{"compound": "CdZn2SSe2", "space_group": "Cm", "method": "Stillinger-Weber (force field)", "mean atomic volume [Å³ per atom]": 23.4}
{"compound": "orthorhombic GaAl7", "space_group": "Cmmm, orthorhombic", "system": "-2% uniaxial deformation along [010]", "method": "DFT-PBEsol", "b [Å]": 11.14, "density [g/cm^3]": 3.301}
{"compound": "monoclinic WGeSi", "space_group": "Cm, monoclinic", "system": "+2% uniaxial deformation along [010]", "method": "DFT (LDA)", "strain energy per atom [meV per atom]": 7.038, "uniaxial stress σ (positive in tension) [GPa]": 8.222}
{"compound": "B2 AlRu", "space_group": "Pm-3m", "method": "DFT-PBEsol", "remark": "without LO-TO splitting", "highest Γ-point phonon frequency [cm^-1]": 323}
{"compound": "rhombohedral K4NaCl5", "space_group": "R-3m, rhombohedral", "system": "(0001) biaxial strain, ε = +1.2%", "method": "DFT-PBE", "εzz (z normal to the (0001) plane) [%]": -1.078}
{"compound": "orthorhombic Si2GeSn", "space_group": "Pmm2, orthorhombic", "system": "+1% uniaxial deformation along [001]", "method": "PET-OMAD-S (machine-learned potential)", "mean atomic volume [Å³ per atom]": 24.0}
{"compound": "rhombohedral ZrTiC", "space_group": "R3m, rhombohedral", "method": "DFT-PBEsol", "calculated VBM–CBM gap [eV]": 0.00}
{"compound": "ZrSSe", "system": "ultrathin sheet", "method": "WC+SOC", "directional harmonic mean hole mass ⟨1/mh*⟩⁻¹ [mₑ]": 0.179}